fcc yttrium [Fm-3m, #225] | DFT-r2SCAN | net magnetization: 0.0 μB/atom
cubic MgNiH3 [Pm-3m, #221] | DFT-r2SCAN | first-step weight loss due to H2 release: 0.78 %
SrIr5Ge3 [P63/m] | DFT-r2SCAN | formation energy: -0.4 eV atom⁻¹
Pt2Ga2Te5 [P-3m1] | r²SCAN+rVV10 | density: 8.23 g/cm^3 | energy above the convex hull of competing phases: 22 meV atom⁻¹ | crystal binding energy relative to isolated atoms: 3.86 eV atom⁻¹ | DOS(E_F): 0.23 per eV per atom
trigonal Sr3Ca3Al4Te2O18(01-13) [P321, #150] | DFT-r2SCAN (remark: may be polar) | surface energy γ: 1.4 J/m^2
Sr2AlSbO5 [P4/nmm] | DFT-r2SCAN | density: 4.62 g/cm^3 | energy above the convex hull of competing phases: 126 meV atom⁻¹ | crystal binding energy relative to isolated atoms: 5.32 eV atom⁻¹
In3As4F9 [R-3m] | r²SCAN+rVV10 | density: 3.92 g/cm^3 | energy above the convex hull of competing phases: 232 meV atom⁻¹ | crystal binding energy relative to isolated atoms: 3.66 eV atom⁻¹
orthorhombic ZnNi2ZrO5 [Cmcm, #63] | r²SCAN+U | density: 6.53 g/cm^3 | energy above the convex hull of competing phases: 108 meV atom⁻¹
Zr5B3 [P-3m1] | DFT-r2SCAN | density: 6.31 g/cm^3 | energy above the convex hull of competing phases: 28 meV atom⁻¹ | crystal binding energy relative to isolated atoms: 6.45 eV atom⁻¹ | DOS(E_F): 0.58 per eV per atom
trigonal Al2HfSe5 [P3m1, #156] | r²SCAN+rVV10 | formation energy: -1.2 eV atom⁻¹
monoclinic iridium diphosphide [P2_1/c, #14] | DFT-HSE06 | calculated band-gap energy: 1.2 eV [experiment: optical gap = 1.0 eV (arsenopyrite, powder, 295 K, approximate, diffuse reflectance)]
tetragonal ScTaCo4Al2 [P4/mmm, #123] | DFT-r2SCAN | shear elastic modulus: 104 GPa | E-modulus: 257 GPa